DFT results

r²SCAN on r²SCAN+rVV10 geometries predicts that a freestanding Hf0.5Zr0.5O2 membrane with (100) faces and 8 cation layers, derived from the tetragonal P42/nmc polymorph (1 HF adsorbed on each side of the slab per 37 Å² cell, Hf and Zr on alternating planes, indexed to a 3.6 × 3.6 × 5.2 Å bulk cell) (remark: not checked against measurements; it may have no barrier to the lower form; only metastable) has a γ_surf (mean of both faces, relative to the crystal and free HF at 0 K) of 0.4 J/m^2 and a ΔE vs. bulk m-phase (P21/c) and free HF at 0 K of 238.6 meV per cation.
PBEsol on r²SCAN+rVV10 geometries predicts that a slab model of the orthorhombic Pca21 HfO2 (010) surface (free-standing, 2 cation layers) (top and bottom surfaces each with 2 adsorbed H2O per 26 Å² cell, polar direction c) (remark: the same calculation in r2SCAN+rVV10 missed its lab check) has a γ_surf (mean of both faces, relative to the crystal and free H2O at 0 K) of -0.2 J/m^2.